First-principles data

With r²SCAN, we obtain for RuOsSi4 (space group Cm) an E$_f$ of -0.45 eV atom⁻¹.

With HSEsol, we obtain for Al$_6$Zn$_{16}$Ag$_7$Tl$_3$Te$_{32}$ (space group No. 8) (spin-paired calculation) an E$_f$ of -0.46 eV atom⁻¹.

With r²SCAN0, we obtain for HgCa$_{16}$Ba$_7$Br$_{48}$ (space group No. 162) an E$_f$ of -2.37 eV atom⁻¹.

With r²SCAN+rVV10, we obtain for Ho3PON4 (space group I4/mcm) an E$_f$ of -2.19 eV atom⁻¹.

With HSE06, we obtain for Tb$_4$O$_6$Cl$_2$ (space group No. 12) an E$_f$ of -3.17 eV atom⁻¹.

Calculations on InBiS (space group No. 12) with optB86b-vdW yield an E$_f$ of -0.33 eV atom⁻¹.

Calculations on Ca4Al6O12(O2) (space group R3m) with HSE06 yield an E$_f$ of -3.02 eV atom⁻¹.

With r²SCANh, we obtain for Ti$_7$LaBaRb$_{31}$O$_{32}$ (space group No. 1) an E$_f$ of -2.21 eV atom⁻¹.

Calculations on SnCdSe$_2$ (space group No. 62) with PBEsol yield an E$_f$ of -0.46 eV atom⁻¹.

Calculations on BeZn$_6$HgTe$_8$ (space group No. 111) with r²SCAN+rVV10 yield an E$_f$ of -0.47 eV atom⁻¹.

With r²SCAN, we obtain for Nd3InSe6 (space group P21212) an E$_f$ of -1.84 eV atom⁻¹.

Calculations on Al38VN39 (space group P31m) with r²SCAN yield an E$_f$ of -1.59 eV atom⁻¹.

With r²SCAN, we obtain for Ir$_3$La$_3$O$_{11}$ (space group No. 201) an E$_f$ of -2.21 eV atom⁻¹.

Calculations on TlW$_4$V$_2$Ti (space group No. 139) with r²SCAN yield an E$_f$ of -0.02 eV atom⁻¹.

Calculations on Ca3HfZrO7 (space group P21) with r²SCAN yield an E$_f$ of -3.55 eV atom⁻¹.

With r²SCAN+rVV10, we obtain for BiCs$_3$O$_3$ (space group No. 198) an E$_f$ of -1.54 eV atom⁻¹.